Calculated properties

model SiOCH: methylated a-SiO2, 2.8 Si-CH3 nm⁻², 1.4 OH nm⁻², reaction C2F3O2* + H2 → CF3COOH + H* at a full inhibitor layer of CF3COOH (bound by CF3COOH + OH* → C2O2F3* + H2O; 0.7 per nm²), 1.45 nm² periodic slab, gas held at 10 Pa; transition-state theory on HSE06-D3(BJ)//r2SCAN+rVV10 (remark: r2SCAN+rVV10 missed its lab check on layers' densities and losses; one patch of a glass that a learned potential made; the slab may have a lower form); Arrhenius activation energy referenced to the adsorbed state at 250 °C: 1.84 eV; lg(k/s⁻¹) for the reaction starting from the adsorbed state, 250 °C: -8.7; log10 of the backward rate constant (s⁻¹) at 250 °C: 1.8; log10 of the reaction probability per impingement at T = 250 °C: -20.6
the aqueous conversion of [Ce(C2H4NO2)(H2O)7]²⁺ (tricapped trigonal prismatic, doublet, ligand bound by 2 carboxyl O) to [Ce(C2H4NO2)(H2O)6]²⁺ (dodecahedral, doublet, ligand bound by 1 amine N and 1 carboxyl O), balanced by liquid water; ligand, in any protonation state: glycinate; ωB97M-V/SMD//B3LYP-D4 with no outer waters (remark: not checked against measurements); standard Gibbs energy change (ΔG°, 25 °C): -2.8 kJ/mol